DFT results

Q: What does r2SCAN+U give for manganese metatitanate-II?
A: The density is 4.65 g/cm³ and the energy above competing phases is 37 meV/atom.
In experiments on it, the density is 4.68 g/cm³ (LiNbO3 structure (MnTiO3-II)).

Task: estimate the r2SCAN+U result for rhombohedral Mn₂Pt₃O₈ (R3̄m).
Answer: density 8.60 g/cm³ and energy above competing phases 180 meV/atom

Task: estimate the r2SCAN+rVV10 result for RbPdSb (Cmcm).
Answer: density 4.96 g/cm³, energy above competing phases 190 meV/atom and cohesive energy 3.03 eV/atom

Task: estimate the r2SCAN+U result for rhombohedral Cu₂Ni₃O₈ (R3̄m).
Answer: density 5.36 g/cm³, energy above competing phases 122 meV/atom and states at Fermi level 0.32 per eV per atom

Task: estimate the r2SCAN+rVV10 result for monoclinic Hf₂NbO₆Br (Pm).
Answer: density 6.74 g/cm³, energy above competing phases 90 meV/atom and cohesive energy 7.05 eV/atom

Task: estimate the r2SCAN+rVV10 result for tetragonal NaLiGa₂S₄ (I4̄).
Answer: density 2.90 g/cm³, energy above competing phases 22 meV/atom and cohesive energy 3.78 eV/atom

Q: What does DFT-PBE give for triclinic Na₂(OH)I (P1̄)?
A: The density is 2.35 g/cm³ and the cohesive energy is 3.06 eV/atom.

Q: What does r2SCAN+rVV10 give for β-CsBiS₂?
A: The density is 4.88 g/cm³, the energy above competing phases is 54 meV/atom and the cohesive energy is 3.25 eV/atom.